* dried amorphous SiO2, with strained, exposed Si and 1.4 free OH per nm², C atom (bonded to 2 H and 2 C) of intact adsorbed EtCOOH, coverage 0.69 per nm²: r2SCAN ΔSCF on r2SCAN+rVV10 geometries (remark: not checked against measurements; one small patch, and a learned potential made the glass; the surface is metastable, as it has a lower form; at best metastable, as a reacted form is lower) core-level C 1s binding-energy shift (relative to C bonded to 2 H and 2 C in gaseous EtCOOH) 0.62 eV, initial-state part of the C 1s shift (relative to C bonded to 2 H and 2 C in gaseous EtCOOH) 1.29 eV, final-state (screening) part of the C 1s shift (relative to C bonded to 2 H and 2 C in gaseous EtCOOH) -0.67 eV